crystal	symmetry	case	theory	remark	result
InP (indium monophosphide)	-	Gd_In, neutral, 1e20 defects/cm³	HSE06 (partly with r²SCAN force constants) + T-matrix and Boltzmann transport	the same calculation in r2SCAN missed its lab check	mean phonon-defect scattering rate (0.5 THz) 0.12 ns⁻¹; mean phonon-defect scattering rate (1 THz) 3.4 ns⁻¹; mean phonon-defect scattering rate (1.5 THz) 89 ns⁻¹; mean phonon-defect scattering rate (2 THz) 57 ns⁻¹; mean phonon-defect scattering rate (3 THz) 25 ns⁻¹
ZnO (zinc monoxide)	-	P_Zn, charge +3, no free-carrier scattering, 1e20 defects/cm³	HSE06 (partly with r²SCAN force constants) + T-matrix and Boltzmann transport	the same calculation in r2SCAN missed its lab check on dopants that give free carriers; the defect's scattering is probably a little low; the longest shear waves are probably too slow	mean phonon-defect scattering rate (0.5 THz) 0.097 ns⁻¹; mean phonon-defect scattering rate (1 THz) 1.5 ns⁻¹
cubic BN (boron nitride)	F-43m, No. 216	Ta_B, charge +2, no free-carrier scattering, 1e20 defects/cm³	PBEsol (partly with r²SCAN force constants) + T-matrix and Boltzmann transport	the same calculation in r2SCAN missed its lab check on dopants that give free carriers; the defect's scattering is probably a little low; from a small supercell, whose images affect the defect strongly	mean phonon-defect scattering rate (3 THz) 65 ns⁻¹; mean phonon-defect scattering rate (4 THz) 1100 ns⁻¹; mean phonon-defect scattering rate (6 THz) 61 ns⁻¹; mean phonon-defect scattering rate (8 THz) 65 ns⁻¹; mean phonon-defect scattering rate (12 THz) 120 ns⁻¹; mean phonon-defect scattering rate (16 THz) 140 ns⁻¹
3C-SiC	F-43m	Fe on C's site, charge +2, 2 unpaired electrons, Fe relaxed off the site, like an interstitial beside a vacancy, no free-carrier scattering, 1e20 defects/cm³	HSE06 (partly with r²SCAN force constants) + T-matrix and Boltzmann transport	the same calculation in r2SCAN missed its lab check on dopants that give free carriers; the defect's scattering is probably a little low; leaves out scattering by the defect's spin or reorientation; from a small supercell, whose images affect the defect strongly	mean phonon-defect scattering rate (2 THz) 0.51 ns⁻¹; mean phonon-defect scattering rate (3 THz) 5.3 ns⁻¹; mean phonon-defect scattering rate (4 THz) 200 ns⁻¹; mean phonon-defect scattering rate (6 THz) 130 ns⁻¹; mean phonon-defect scattering rate (8 THz) 170 ns⁻¹; mean phonon-defect scattering rate (12 THz) 140 ns⁻¹
ZnInGaO4	R3m	vacancy on O's site, ordered model, (1 Ga + 3 Zn)-coordinated O site, charge +2, no free-carrier scattering, 1e20 defects/cm³	r²SCAN + T-matrix and Boltzmann transport	this method missed its lab check on dopants that give free carriers; the defect's scattering is probably a little low; the real, disordered material conducts heat much less well; a lower structure may have been missed; this charge state may not be the stable one	mean phonon-defect scattering rate (0.5 THz) 0.071 ns⁻¹; mean phonon-defect scattering rate (1 THz) 1.1 ns⁻¹; mean phonon-defect scattering rate (1.5 THz) 6.0 ns⁻¹; mean phonon-defect scattering rate (2 THz) 42 ns⁻¹; mean phonon-defect scattering rate (3 THz) 97 ns⁻¹; mean phonon-defect scattering rate (4 THz) 69 ns⁻¹
Si (elemental silicon)	-	Al_Si, charge -1, no free-carrier scattering, 1e20 defects/cm³	PBEsol (partly with r²SCAN force constants) + T-matrix and Boltzmann transport	the same calculation in r2SCAN missed its lab check on dopants that give free carriers	mean phonon-defect scattering rate (1 THz) 0.030 ns⁻¹; mean phonon-defect scattering rate (1.5 THz) 0.16 ns⁻¹; mean phonon-defect scattering rate (2 THz) 0.60 ns⁻¹; mean phonon-defect scattering rate (3 THz) 22 ns⁻¹; mean phonon-defect scattering rate (4 THz) 77 ns⁻¹; mean phonon-defect scattering rate (6 THz) 43 ns⁻¹
AlN (aluminium nitride)	-	In_Al, neutral, 1e20 defects/cm³	r²SCAN + T-matrix and Boltzmann transport	this method missed its lab check	mean phonon-defect scattering rate (2 THz) 2.4 ns⁻¹; mean phonon-defect scattering rate (3 THz) 41 ns⁻¹; mean phonon-defect scattering rate (4 THz) 520 ns⁻¹; mean phonon-defect scattering rate (6 THz) 82 ns⁻¹; mean phonon-defect scattering rate (8 THz) 69 ns⁻¹; mean phonon-defect scattering rate (12 THz) 74 ns⁻¹
sapphire (aluminum(III) oxide)	-	P_Al, charge -2, P relaxed off the site, no free-carrier scattering, 1e20 defects/cm³	PBEsol (partly with r²SCAN force constants) + T-matrix and Boltzmann transport	the same calculation in r2SCAN missed its lab check on dopants that give free carriers; the defect's scattering is probably a little low	mean phonon-defect scattering rate (2 THz) 2.4 ns⁻¹; mean phonon-defect scattering rate (3 THz) 13 ns⁻¹; mean phonon-defect scattering rate (4 THz) 130 ns⁻¹; mean phonon-defect scattering rate (6 THz) 280 ns⁻¹; mean phonon-defect scattering rate (8 THz) 230 ns⁻¹; mean phonon-defect scattering rate (12 THz) 240 ns⁻¹